DFT results

- alpha-Cl2Zn: r²SCAN+rVV10 and r²SCAN elastic tensor component C11 21.9 GPa, elastic tensor component C12 8.9 GPa, elastic tensor component C13 16.6 GPa, elastic tensor component C33 31.9 GPa, elastic tensor component C44 16.0 GPa, elastic tensor component C66 10.4 GPa
- CaFe2O12Si4 (space group C2): r²SCAN+U vibrational free energy F_vib at T = 50 K 90 meV/atom, vibrational free energy F_vib at T = 100 K 90 meV/atom, vibrational free energy F_vib at T = 200 K 84 meV/atom, vibrational free energy F_vib at T = 298 K 72 meV/atom, vibrational free energy F_vib at T = 600 K 4 meV/atom, vibrational free energy F_vib at T = 1000 K -138 meV/atom